| crystal | case | method | remark | apparent activation energy relative to the separated reactants [eV] | Ea from the adsorbed state [eV] | ΔETS = ETS(with inhibitor) − ETS(without inhibitor), best site on each surface [eV] | energy of the adsorbed products relative to the separated reactants [eV] | reaction energy including product desorption, relative to the separated reactants [eV] |
|---|---|---|---|---|---|---|---|---|
| amorphous SiO2 with 4.1 OH per nm² | reaction O-H* + MoOCl4 → O-MoOCl3* + HCl at a full inhibitor layer of (dimethylamino)trimethylsilane (bound by SiMe3(NMe2) + H* → SiC3H9* + C2H7N; 2.8 per nm²), 1.45 nm² cell | r²SCAN+rVV10 | not checked against measurements; one patch of a glass that a learned potential made; the slab has a lower form | 1.74 | 2.24 | 2.18 | 0.54 | 0.84 |